Simulation summary

| Crystal | Space group | System | Method | Result |
|---|---|---|---|---|
| FeCr2S4 (iron chromium sulfide) | C2/m, monoclinic | - | OFR2 | calculated energy band gap 0.0 eV |
| Cd3ZnSe3Te | Cm, monoclinic | ε_[100] = -1.5%, uniaxial | MACE-MPA-0 (machine-learned potential) | average volume per atom 30 Å³ per atom |
| C15 TaV2 | - | biaxially strained by +1.6% in the (111) plane | GGA-PBEsol | minimum optical phonon frequency ω_min at the Γ point (imaginary modes negative) 152.2 cm^-1 |
| SrAl2O4 | C2 | +1.5% biaxial strain in the (010) plane, other dimensions held | r²SCAN | E_strain 3.798 meV per atom; mean in-plane stress σ∥ (positive = tensile) 2.880 GPa |